## Ti at the Σ11 (113)[1-10] symmetric tilt grain boundary in bcc Mo, substituting for Mo 2.8 Å from the boundary plane, one solute atom per 0.99 nm²
r²SCAN results
remark: this method missed its lab check
energy of the segregated solute minus that of the solute on a substitutional site in bulk Mo: 0.12 eV